DFT results

Compound & System & Method & Remark & Result \\
\hline
the reaction Ni(tmeda)(C2H5)Cl* → Ni(tmeda)(C2H4)Cl* + H* on Al-terminated NiAl(100) & tmeda: tetramethylethylenediamine & rev-vdW-DF2 & this method puts whole depositions too far uphill; a bond is so stretched that an adsorbate may be little more than its pieces; a pose with a barely broken bond is lower & reaction energy (each species adsorbed separately) -1.06 eV \\
the reaction Rh(acac)(cod)* + O* → Rh(cyclo[CCH2CH2CHCHCH2CH2CH])(acac)* + OH* on Rh(100) & acac: acetylacetonate, cod: 1,5-cyclooctadiene & RPBE//rev-vdW-DF2 & this method puts whole depositions too far uphill & reaction energy (each species adsorbed separately) -0.53 eV \\
Br loss from MoBr$_3$* to give MoBr$_2$* and Br* on the Si-terminated (110) facet of Mo$_3$Si already carrying 17.7 Si adatoms per nm² & cell cross-section 1.35 nm^2 & r2SCAN+rVV10//rev-vdW-DF2 & this method puts whole depositions too far uphill; the surface itself rearranges; an adsorbed state may be short-lived; the search may have missed a lower arrangement of the layer & reaction energy (each species adsorbed separately) -0.26 eV \\
*CHCNH → *CCNH + *H over Pt(111) & - & RPBE//rev-vdW-DF2 & not checked against measurements & reaction energy (each species adsorbed separately) 0.20 eV \\
LiF(100) & ligand transfer F* + BF2Cl → Cl* + BF3, which hands Cl to a top Li atom (originally bonded to 5 F), 1.18 nm² cell & r2SCAN+rVV10 & not checked against measurements; the product has a lower form & reaction energy (from the separated reactants to the separated products) 1.35 eV; desorption energy of the gaseous product 1.05 eV \\
surface reaction CH$_2$CH* → CH$_2$C* + H* over η2-CuAl(001) (Al/Cu termination, b < c < a setting) & - & r2SCAN+rVV10//rev-vdW-DF2 & not checked against measurements & reaction energy (each species adsorbed separately) 0.68 eV \\
pristine β-Mo$_2$N(001) & etch step *NH + HBr(g) → Br (on 3 Mo) + *NH-H (HBr splitting its H-Br bond; once the site has reacted with 1 HBr), 1.44 nm^2 surface supercell & r2SCAN+rVV10 & not checked against measurements; r2SCAN+rVV10's magnetism here may be an artefact; the surface is metastable, as it has a lower form & reaction energy (from the separated reactants to the product) -2.38 eV \\
reaction Ir(MeCp)* → Ir* + (MeCp)* on Ir(100) & - & r2SCAN+rVV10//rev-vdW-DF2 & this method puts whole depositions too far uphill & reaction energy (each species adsorbed separately) -0.05 eV \\
the reaction Al(CH3)F* → Al(CH3)* + F* on Al/Ru-terminated RuAl(110) & - & rev-vdW-DF2 & this method puts whole depositions too far uphill & reaction energy (each species adsorbed separately) 0.49 eV \\
hydroxylated α-Al2O3(0001), with 15.3 bridging OH per nm² & reaction O-H* + Co(iPr-amd)2 → O-Co(iPr-amd)* + HiPr-amd (first ligand exchange; iPr-amd = N,N'-diisopropylacetamidinato), 1.37 nm² cell & rev-vdW-DF2//r2SCAN+rVV10 & not checked against measurements & reaction energy (from the separated reactants to the separated products) 0.15 eV; reaction energy (from the separated reactants to the separated products, at the best site found) -0.31 eV; reaction energy (from the separated reactants to the adsorbed products, before desorption) -0.66 eV; desorption energy of the gaseous product 0.81 eV \\
decomposition of surface-bound BH$_3$ to surface-bound BH$_2$ and H on Mo(110) with 10.7 coadsorbed O atoms per nm² & cell cross-section 1.12 nm^2 & RPBE//rev-vdW-DF2 & not checked against measurements; the layer rearranges into a higher form than its reference, and a lower one may exist; the layer rearranges into a lower form than its reference; the layer has a lower arrangement that the search missed & reaction energy (each species adsorbed separately) -0.11 eV \\
reaction HCl* → Cl* + H* on Si-terminated IrSi(011) (axes b < a < c) precovered with 10.2 P per nm² & cell cross-section 1.57 nm^2 & rev-vdW-DF2 & not checked against measurements; the surface itself rearranges; the layer rearranges into a higher form than its reference, and a lower one may exist; an adsorbed state may be short-lived & reaction energy (each species adsorbed separately) -0.23 eV \\
non-crystalline Si$_3$N$_4$ with surface concentrations [NH$_2$] = 4.3 nm⁻² and [NH] = 4.3 nm⁻² & etch step (*N)3Si(OH) + H2O(g) + H2O(g) → (*N)2Si(OH)2 + *NH + H2O(g) (H2O breaking the Si-N back bond, with a second H2O as the proton's relay), at the Si atom initially bonded to one O (1.65 Å) and three N (1.74, 1.75, 1.77 Å), 1.75 Å bond cleaved, 1.16 nm² surface cell & RPBE//r2SCAN+rVV10 & not checked against measurements; its edge-sharing tetrahedra may be unusually reactive; one patch of a glass that a learned potential made; one site of one small amorphous model; the surface is metastable, as it has a lower form & reaction energy (from the separated reactants to the separated products) 0.02 eV; reaction energy (from the separated reactants to the adsorbed products, before desorption) -0.08 eV; desorption energy of the gaseous product 0.10 eV \\
the reaction N2H4* → 2 NH2* on Ru(0001) precovered with 3.1 Me-amd per nm² & 1.59 nm² cell, Me-amd: N,N'-dimethylacetamidinate & optB88-vdW//rev-vdW-DF2 & not checked against measurements & reaction energy (each species adsorbed separately) -2.10 eV \\
the reaction SiHBr3* → SiBr3* + H* on Mo/Si-terminated tetragonal MoSi2(110) & - & r2SCAN+rVV10//rev-vdW-DF2 & not checked against measurements & reaction energy (each species adsorbed separately) 0.04 eV \\
Ge(110), with one H on each top Ge atom & etch step (*Ge)(*GeH)GeCl2 + Cl(g) → (*GeH)GeCl3 + *Ge• (Cl• breaking the Ge-Ge back bond; once the site has reacted with 1 HCl), 1.36 nm² cell & RPBE//r2SCAN+rVV10 & not checked against measurements; without the halogen atom's spin-orbit coupling & reaction energy (from the separated reactants to the product) -2.81 eV \\
a-Ta$_3$N$_5$ & reaction Ta-N + HCl → Ta-Cl + H-N of one molecule with one Ta-N bond, for one 2.06 Å bond chosen as representative, with 5 N around the Ta under attack and 4 Ta around the leaving N, at 100°, 112° and 134° to the bond & rev-vdW-DF2 on r2SCAN+rVV10 geometries & the same calculation in r2SCAN+rVV10 missed its lab check on reaction energies; a learned potential made the glass; other bonds change too; the search is unsure in glasses with a metal; the molecule splits at another bond first; the attacked bond doesn't fully break & reaction energy (from the free gas and the empty glass, negative if favourable) 1.95 eV \\
reaction cyclo[CH(SiH$_3$)CHCHCHCH]* → cyclo[CH(SiH$_2$)CHCHCHCH]* + H* on Si-terminated HfSi(210) (axes b < c < a) & - & r2SCAN+rVV10//rev-vdW-DF2 & not checked against measurements & reaction energy (each species adsorbed separately) 0.18 eV \\
elementary step Si$_3$H$_8$* → SiH$_3$SiH$_2$SiH$_2$* + H* on the Ni/Si-terminated NiSi(111) surface precovered by 1.9 acac nm⁻² & 1.54 nm² cell, acac: acetylacetonate & optB88-vdW//rev-vdW-DF2 & not checked against measurements; an adsorbed state may be short-lived & reaction energy (each species adsorbed separately) -1.02 eV \\
clean TiN(100) surface & etch step ClF3(g) → Cl (on 1 Ti) + 3 F (each on 1 Ti) (ClF3 breaking its Cl-F bond), 1.16 nm^2 surface supercell & rev-vdW-DF2//r2SCAN+rVV10 & not checked against measurements & reaction energy (from the separated reactants to the product) -12.47 eV \\
otherwise clean GaSb(110) surface & reaction Cl* + H* → HCl(g) (recombinative desorption) at two top atoms that face each other across a trough (Ga-Cl and Sb-H), periodic surface cell, 1.58 nm² & RPBE//r2SCAN+rVV10 & not checked against measurements & reaction energy (to the separated products) 0.40 eV; reaction energy (to the adsorbed products, before desorption) 0.38 eV; desorption energy of the gaseous product 0.02 eV \\
the reaction H2* → 2 H* on Al-terminated Al3Ta(110) precovered with 2.9 I per nm² & 1.4 nm² cell & optB88-vdW//rev-vdW-DF2 & not checked against measurements & reaction energy (each species adsorbed separately) -0.43 eV \\
reaction Al(N(CH3)2)* + H* → Al* + HN(CH3)2* on Al-terminated D023-ZrAl3(110) & - & r2SCAN+rVV10//rev-vdW-DF2 & this method puts whole depositions too far uphill & reaction energy (each species adsorbed separately) 0.07 eV \\
α-cristobalite SiO2(101) with 4.9 single silanols per nm² & reaction Zn-O-H* + LaCp3 → Zn-O-La(C5H5)2* + CpH (next cycle's ligand exchange; following O-H* + ZnMe2 → O-ZnMe* + CH4 and then O-ZnMe* + H2O → O-Zn(OH)* + CH4; the grafted Zn is bonded to one O and one OH of the surface), 1.63 nm² cell & rev-vdW-DF2//r2SCAN+rVV10 & not checked against measurements; other bonds change too & reaction energy (from the separated reactants to the separated products) -0.88 eV; reaction energy (from the separated reactants to the adsorbed products, before desorption) -1.58 eV; desorption energy of the gaseous product 0.70 eV \\
surface step Al(CH$_3$CH(CH$_2$)CH$_3$)2* + CuCl* → Al(CH$_3$CH(CH$_2$)CH$_3$)2Cl* + Cu* at θ-CuAl$_2$ (101), Al/Cu termination & - & rev-vdW-DF2 & this method puts whole depositions too far uphill & reaction energy (each species adsorbed separately) -0.19 eV \\
a-GeSe$_2$ & reaction Se-Se + HCl → Se-Cl + H-Se of one molecule with one Se-Se bond, bond length 2.35 Å at one typical site, Se under attack bonded to 1 Se and 1 Ge, leaving Se to 1 Se and 1 Ge, inclined 99° to the bond & PBE0-D3(BJ) on r2SCAN+rVV10 geometries & the same calculation in r2SCAN+rVV10 missed its lab check on reaction energies; a learned potential made the glass & reaction energy (from the free gas and the empty glass, negative if favourable) 0.55 eV \\
reaction Hf(cyclo[CCHCHCHCH])Cp(NH)Cl* → HfCp(NH)Cl* + cyclo[CCHCHCHCH]* on Hf/N-terminated HfN(100) & - & r2SCAN+rVV10//rev-vdW-DF2 & this method puts whole depositions too far uphill & reaction energy (each species adsorbed separately) 0.22 eV \\
C$_{96}$H$_{54}$ model of a-C:H at 36 at% H & reaction C=C + HBr → C(Br)-CH of one molecule with one C=C bond, at one 1.37 Å bond picked for a low product, with the attacked C bonded to 1 H and 2 C, and the double bond's other C to 3 C at angles of 108° and 127° to the bond & r2SCAN+rVV10 & this method missed its lab check on reaction energies; the glass is a bond-switching model & reaction energy (from the free gas and the empty glass, negative if favourable) -1.81 eV \\
SiH$_3$N(C(CH$_3$)(NCH$_3$))(CH$_3$)(ads) → SiH$_2$N(C(CH$_3$)(NCH$_3$))(CH$_3$)(ads) + H(ads) on ScSi(010) with Sc/Si termination (axes c < a < b) & - & RPBE//rev-vdW-DF2 & not checked against measurements & reaction energy (each species adsorbed separately) -0.25 eV \\
the reaction Al(acac)I* → AlI* + acac* on Al-terminated Ni2Al3(10-11) & acac: acetylacetonate & RPBE//rev-vdW-DF2 & this method puts whole depositions too far uphill & reaction energy (each species adsorbed separately) -0.25 eV \\
LaF$_3$(0001) slab & ligand transfer F* + BCl3 → Cl* + BFCl2, which hands Cl to a top La atom (originally bonded to 9 F; already with 2 Cl in place of as many F), 1.33 nm^2 surface supercell & ωB97M-V//r2SCAN+rVV10 & not checked against measurements; other bonds change too & reaction energy (from the most strongly bound state found to the separated products) 1.25 eV \\
reaction Rh(PF3)* → Rh* + PF3* on Al/Rh-terminated RhAl(110) precovered with 11.9 Al per nm² & cell cross-section 1.01 nm^2 & rev-vdW-DF2 & this method puts whole depositions too far uphill & reaction energy (each species adsorbed separately) 0.47 eV \\